formula  symmetry  case  method  average nearest-neighbor distance [Å]  distance from sulfur to the closest atom in its first coordination shell [Å]  longest S–neighbour distance in the first coordination sphere [Å]
ordered ZnS<sub>0.5</sub>Se<sub>0.5</sub>  P-4m2  (001) plane strained biaxially by -3%, remaining dimensions unchanged  DFT (PBEsol)  2.309  2.287  2.287